First-principles data

formula; system; functional; shortest nonbonded distance from adsorbate B to surface S [Å]; largest change in B-Cl bond length on adsorption [Å]
BCl₃ adsorbed on monolayer MoS₂ (freestanding); coverage 0.72 per nm², intact; r2SCAN+rVV10; 3.30; 0.002